Compound & Functional & Adatom–Pd bond length (shortest) at the lowest-barrier diffusion transition state [Å] & Adatom height at the transition state of the easiest hop, relative to the clean surface's outermost atom [Å] & Bader charge at the transition state for the most favourable hop [e] & Hirshfeld spin moment (absolute value) of the diffusing adatom at the top of the lowest hopping barrier [μ_B] \\
\hline
a single Ir adatom on Pd(111) & PBEsol & 2.40 & 1.71 & 0.00 & 1.54 \\